First-principles data

Crystal & System & Method & Remark & E$_{sol}$ vs. bulk Ir [eV] & Dissolution energy with respect to a free Ir atom [eV] \\
\hline
extra iridium atom in organosilicate glass (SiCOH) with one methyl group per three Si & charge +2, Fermi level at mid-gap, mean over cells' lowest sites & PBEsol on r2SCAN geometries & not checked against measurements; the glass is a bond-switching model & 8.22 & -0.16 \\